When monoclinic Cd5SnSeTe5 (Pm, #6) (on the lattice of SnGe5SeTe5) is calculated with DFT-r2SCAN, the calculated band gap is 0.00 eV.
We ran DFT-PBEsol on trigonal B2PAs (P3m1, #156) (-1.2% biaxial strain in the (0001) plane) and found that its static dielectric constant is 9.6.